Computed values

Within PET-OMat-S (machine-learned potential), Pb6SeS2Te3 in No. 157 (lattice fixed to that of Hg6SeS2Te3) (remark: without LO-TO splitting) is found to have a highest zone-center phonon of 204 cm⁻¹.
Within PBEsol+D3(BJ), In2CdSe2Te2 in No. 5 (ε_[100] = +1.5%, uniaxial) is found to have a volume of 30.3 Å³ per atom.
Within PBE, ZrSe2 (zirconium diselenide) in No. 137 is found to have a lowest optical phonon at the zone centre (negative if imaginary) of -49.56 cm⁻¹.
Within PBE+D3(BJ), MoNbSe3Te in No. 156 is found to have a density of 7.194 g/cm³, a mean distance to the nearest neighbour of 2.590 Å, a lattice constant a of 3.403 Å, a lattice constant c of 12.74 Å and a mean distance from the Nb site to its 6 nearest neighbours of 2.587 Å.